Simulation summary

When LaMg3Ag2 (P6/mmm) is calculated with DFT (r2SCAN), the ħω_p (intraband, unscreened) is 4.64 eV, the minimum principal-axis bare plasma energy ħω_p,min is 3.95 eV, the ħω of the lowest plasmon is 9.17 eV, the localised surface plasmon Q factor (−ε1/ε2) for 633 nm light is 1.0, the solar-weighted absorptance of an optically thick sample is 32 % and the visible transmittance T_vis at a film thickness of 10 nm is 37 %.
We ran DFT (r2SCAN) on Cu2PdGeS4 (I-42m) and found that its ħω_p (intraband, unscreened) is 2.24 eV, its minimum principal-axis bare plasma energy ħω_p,min is 1.85 eV, its ħω of the lowest plasmon is 19.01 eV, its solar-weighted absorptance of an optically thick sample is 64 %, its visible transmittance T_vis at a film thickness of 10 nm is 65 % and its width of the photon-energy range with hyperbolic dispersion is 0.00 eV.
When Ag6ZnIn (R-3) is calculated with DFT (r2SCAN), the ħω_p (intraband, unscreened) is 7.77 eV, the minimum principal-axis bare plasma energy ħω_p,min is 7.17 eV, the ħω of the lowest plasmon is 7.23 eV, the localised surface plasmon Q factor (−ε1/ε2) for 633 nm light is 1.5, the solar-weighted absorptance of an optically thick sample is 18 % and the visible transmittance T_vis at a film thickness of 10 nm is 27 %.
We ran r2SCAN+rVV10 on Y4SnSb2Se (P2/m) and found that its ħω_p (intraband, unscreened) is 2.08 eV, its minimum principal-axis bare plasma energy ħω_p,min is 1.87 eV, its ħω of the lowest plasmon is 15.20 eV, its solar-weighted absorptance of an optically thick sample is 60 %, its visible transmittance T_vis at a film thickness of 10 nm is 38 % and its width of the photon-energy range with hyperbolic dispersion is 0.00 eV.
We ran DFT (r2SCAN) on SrNi2Pt (R-3m) and found that its ħω_p (intraband, unscreened) is 3.60 eV, its minimum principal-axis bare plasma energy ħω_p,min is 1.92 eV, its ħω of the lowest plasmon is 7.12 eV, its localised surface plasmon Q factor (−ε1/ε2) for 633 nm light is 0.23, its solar-weighted absorptance of an optically thick sample is 44 % and its visible transmittance T_vis at a film thickness of 10 nm is 38 %.
We ran DFT (r2SCAN) on NiAu2Zn4 (I4/mmm) and found that its ħω_p (intraband, unscreened) is 7.53 eV, its minimum principal-axis bare plasma energy ħω_p,min is 7.29 eV, its localised surface plasmon Q factor (−ε1/ε2) for 633 nm light is 1.2, its solar-weighted absorptance of an optically thick sample is 24 %, its visible transmittance T_vis at a film thickness of 10 nm is 36 % and its width of the photon-energy range with hyperbolic dispersion is 0.00 eV.
We ran DFT (r2SCAN) on Zr3VFe4 (P4/mmm) and found that its ħω_p (intraband, unscreened) is 4.81 eV, its minimum principal-axis bare plasma energy ħω_p,min is 4.15 eV, its ħω of the lowest plasmon is 17.15 eV, its solar-weighted absorptance of an optically thick sample is 42 %, its visible transmittance T_vis at a film thickness of 10 nm is 23 % and its width of the photon-energy range with hyperbolic dispersion is 0.00 eV.
When Zr3Cu3Al2 (P63/mcm) is calculated with DFT (r2SCAN), the ħω_p (intraband, unscreened) is 2.53 eV, the minimum principal-axis bare plasma energy ħω_p,min is 2.02 eV, the ħω of the lowest plasmon is 15.82 eV, the solar-weighted absorptance of an optically thick sample is 41 %, the visible transmittance T_vis at a film thickness of 10 nm is 17 % and the width of the photon-energy range with hyperbolic dispersion is 0.00 eV.
When CaNiAg (Imma) is calculated with DFT (r2SCAN), the ħω_p (intraband, unscreened) is 3.81 eV, the minimum principal-axis bare plasma energy ħω_p,min is 3.75 eV, the ħω of the lowest plasmon is 9.41 eV, the localised surface plasmon Q factor (−ε1/ε2) for 633 nm light is 0.22, the solar-weighted absorptance of an optically thick sample is 36 % and the visible transmittance T_vis at a film thickness of 10 nm is 26 %.
When NbNiP2 (Pnma) is calculated with DFT (r2SCAN), the ħω_p (intraband, unscreened) is 2.78 eV, the minimum principal-axis bare plasma energy ħω_p,min is 2.45 eV, the ħω of the lowest plasmon is 21.80 eV, the solar-weighted absorptance of an optically thick sample is 47 %, the visible transmittance T_vis at a film thickness of 10 nm is 25 % and the width of the photon-energy range with hyperbolic dispersion is 0.00 eV.
We ran r2SCAN+rVV10 on CaPtBi (F-43m) and found that its ħω_p (intraband, unscreened) is 4.55 eV, its ħω of the lowest plasmon is 1.12 eV, its transparency window width above the plasmon energy is 0.00 eV, its solar-weighted absorptance of an optically thick sample is 53 %, its visible transmittance T_vis at a film thickness of 10 nm is 51 % and its interband ε2 averaged over 800–2500 nm is 7.8.
When Ba2Sr3Ge3Si4 (P-62m) is calculated with DFT (r2SCAN), the ħω_p (intraband, unscreened) is 2.26 eV, the minimum principal-axis bare plasma energy ħω_p,min is 0.83 eV, the ħω of the lowest plasmon is 12.05 eV, the solar-weighted absorptance of an optically thick sample is 59 %, the visible transmittance T_vis at a film thickness of 10 nm is 35 % and the width of the photon-energy range with hyperbolic dispersion is 0.22 eV.